harmonic transition-state theory on rev-vdW-DF2 run on the reaction cyclo[C(C(CH2)(CH3))CHCHC(CH3)(O)CHCH]* → cyclo[C(C(CH)(CH3))CHCHC(CH3)(O)CHCH]* + H* on Ru(10-11) (remark: this method missed its lab check on barriers) finished: log10 of the backward rate constant in s⁻¹ (300 °C, per site at unit coverages) = 5.5
ωB97M-V/C-PCM//B3LYP-D4 run on Zn-O bond cleavage in Zn(OH)(H₂O)₂-OIn(OH)₂(H₂O) (a cluster model for In, Ga, Zn or Sn oxides such as IGZO or ITO) by HF₂⁻ in aqueous solution, 3 extra explicit H2O, [etchant] = 1 M, incoming ligand coordinates to the metal first (remark: this method missed its lab check; includes the metal's uptake of water; the metal may hold too few waters; forms with a further bridge, which can be much lower, were left out) finished: Gibbs energy of the first transition state relative to the separated reactants (Zn-F forms, 25 °C) = -25.2 kJ/mol, Gibbs energy of the intermediate relative to the separated reactants (with the bond whole and a new group other than water on the metal, 25 °C) = -48.4 kJ/mol, Gibbs energy of the second transition state relative to the separated reactants (Zn-O breaks, 25 °C) = -29.0 kJ/mol, Gibbs energy of the product complex relative to the separated reactants (25 °C) = -33.3 kJ/mol
DFT (r2SCAN) run on excess oxygen atom in a-Ni₅₅W₄₅, one supercell, lowest-energy site, W at 2.02, 2.07, 2.09, 2.12 and 2.20 Å, without ZPE (remark: not checked against measurements; a learned potential made the glass) finished: solution energy at the most stable site (per atom, from triplet O2 gas) = -2.35 eV
rev-vdW-DF2 run on reaction Si₂H₆* → SiH₃SiH₂* + H* on Ir(211) precovered with 1.6 hfac per nm², 1.82 nm² cell, hfac: hexafluoroacetylacetonate (remark: this method missed its lab check on clean surfaces' barriers; a bond is so stretched that an adsorbate may be little more than its pieces) finished: reverse activation barrier from the separately adsorbed products = 2.81 eV
B3LYP-D4/C-PCM with no outer waters run on aqueous [V(C3H2O4)(H2O)4]⁺, octahedral, triplet, ligand bound by 2 carboxyl O; ligand, in any protonation state: malonate finished: shortest bond length from V to the ligand's carboxyl O = 1.922 Å, longest bond length from V to the ligand's carboxyl O = 1.935 Å, shortest bond length from V to water = 2.065 Å, longest bond length from V to water = 2.077 Å
RPBE run on Si-site W at the (131) twin boundary in the C54 phase of TiSi₂, areal solute density 1/0.73 nm⁻², indices referred to a cell with a < b < c (remark: not checked against measurements) finished: Rice-Wang change in the work of separation per solute atom (negative if embrittling) (solute at its most stable site on either fracture surface) = 0.10 eV
PBEsol on r2SCAN geometries run on ruthenium monosilicide (RuSi) (Pm3̄m), vacancy-mediated Ir diffusion, Ru-site substitutional–vacancy pair, vacancy also on the Ru site (remark: the same calculation in r2SCAN missed its lab check; an upper bound) finished: activation energy of diffusion at a fixed vacancy concentration = 3.87 eV
DFT (PBEsol) run on 4H-SiC (P63mc), Cr migration by the interstitial mechanism, path: the lowest for long-range travel within one plane, charge +1 (remark: a change of spin could lower the barrier; not checked against measurements) finished: migration barrier = 3.10 eV, migration volume (positive if pressure raises the barrier) = 8.1 Å³